Simulation summary

crystal	symmetry	system	theory	result
strontium aluminum antimonide (Sr3AlSb3)	Cmce	-	r²SCAN+rVV10	net magnetic moment 0.00 μB per atom
AsCu2O7V	Cc	-	r²SCAN+U	computed Kane energy of the transition across the least direct gap 0.01 eV; computed height of the onset of absorption above the band gap 0.19 eV; birefringence at 589 nm 0.337; refractive index at 589 nm 2.28
yttrium nickel phosphide (YNi4P2)	P42/mnm	-	r²SCAN	net magnetic moment 0.00 μB per atom
CsO6SbTe	Imma	temperature: 300, mass of: Cs, mass: 2.0	Boltzmann equation in r²SCAN, with Cs's mass set to 2	mean lattice thermal conductivity at 300 K by the Boltzmann equation in r2SCAN, with one element's mass changed 9.77 W/(m K); lattice thermal conductivity in its best direction at 300 K by the Boltzmann equation in r2SCAN, with one element's mass changed 10.31 W/(m K); lattice thermal conductivity in its worst direction at 300 K by the Boltzmann equation in r2SCAN, with one element's mass changed 9.42 W/(m K); ratio of the best direction's lattice thermal conductivity to the worst's at 300 K by the Boltzmann equation in r2SCAN, with one element's mass changed 1.10; mean lattice thermal conductivity with one isotope of each element at 300 K by the Boltzmann equation in r2SCAN, with one element's mass changed 9.83 W/(m K); mean width of the phonons, as a share of their frequency, at 300 K by the Boltzmann equation in r2SCAN, with one element's mass changed 1.48 %